DFT results

Task: estimate the a mean-field microkinetic model on optB88-vdW//rev-vdW-DF2 (worse than guessing on published processes) result for thermal ALD of Ir on Ir(211) from Ir(C2H4)2Cp, then O2, then H2 (doses: 10 Pa for 2 s then 100 Pa for 10 s then 100 Pa for 10 s, with 5 s purges) (remark: this model missed its lab check; every site acts as a step edge in the model; the precursor already loosens a ligand as it lands; the model has no sink for the precursor's carbon, so any that stays limits growth; self-limited growth).
Answer: net growth per cycle (GPC) of Ir at 200 °C 5.1 atoms/nm² and net growth per cycle (GPC) of Ir at 300 °C 7.0 atoms/nm²